First-principles data

α-cristobalite SiO2(101) with 4.9 single silanols per nm², reaction O-SnI3* + H2O → O-SnI2(OH)* + HI (co-reactant's ligand exchange; following O-H* + SnI4 → O-SnI3* + HI; the grafted Sn is bonded to one O of the surface), 1.63 nm² cell; HSE06-D3(BJ)//r2SCAN+rVV10 with a CCSD(T) cluster correction (remark: not checked against measurements); E_ads before reaction (negative = bound) -0.70 eV; reaction energy from separated reactants to separated products 0.70 eV; reaction energy from isolated reactants to adsorbed products (before desorption) 0.28 eV; desorption energy of the gas-phase product 0.42 eV
H-Ge(111) surface with each top Ge atom singly terminated, etch step (*Ge)SiHCl2 + HF(g) → *GeH + SiHCl2F(g) (HF breaking the last Si-Ge back bond), supercell cross-section 1.25 nm²; r2SCAN+rVV10 (remark: not checked against measurements); E_ads of the reactant (negative if bound) -0.23 eV; reaction energy from separated reactants to separated products -0.98 eV; reaction energy from separated reactants to adsorbed products -1.20 eV; desorption energy of the gas-phase product 0.23 eV